{"formula": "elemental tantalum", "sg": "Im-3m, no. 229", "case": "Sb_Ta at the 1/2⟨111⟩ edge dislocation, slip vector 1/2⟨111⟩ on (110), line sense along ⟨112⟩, one defect per 8.0 Å of dislocation length", "xc": "PBEsol", "distance from Sb to its nearest atom (in the bulk) [Å]": 2.91, "Löwdin charge of Sb (in the bulk) [e]": 0.06}